Computed values

Formula	Symmetry	Theory	Result
IrV3O9	C2/c, no. 15	r2SCAN+U	average net Bader charge per Ir atom 1.87 e; average net Bader charge per V atom 2.29 e; average net Bader charge per O atom -0.97 e
Pr3SbO7	Cmcm, no. 63	r²SCAN	average net Bader charge per Pr atom 2.23 e; average net Bader charge per Sb atom 3.04 e; average net Bader charge per O atom -1.39 e
Lu5Sn3O	I4/mcm	r²SCAN	average net Bader charge per Lu atom 1.51 e; average net Bader charge per Sn atom -2.03 e; average net Bader charge per O atom -1.48 e
MgNiP4O12	C2/c, no. 15	r2SCAN+U	average net Bader charge per Mg atom 1.80 e; average net Bader charge per Ni atom 1.46 e; average net Bader charge per P atom 3.89 e; average net Bader charge per O atom -1.57 e